First-principles data

Compound & System & Functional & Remark & Zn 1s XPS binding energy shift (initial-state approximation) referenced to the mean of all Zn sites in the defect-free film [eV] & Zn 1s BE shift (initial state only, same atom, defective minus pristine) [eV] \\
\hline
amorphous InGaZnO$_4$ & Zn atom (neighbours O at 1.96, 1.98, 2.06, 2.16 and 2.27 Å; nearest metal Ga at 2.95 Å; 2.64 Å from the defect) at interstitial H (charge +1; as a hydroxyl; nearest metals Ga at 2.3 Å, Zn at 2.6 Å, In at 2.8 Å, In at 2.9 Å and In at 3.0 Å) & r2SCAN & not checked against measurements; a learned potential made the glass; includes a lasting rearrangement of the glass; without the cell's charged background, about 0.2 eV higher per unit of positive charge; with the core hole its sign may differ & -0.35 & -0.45 \\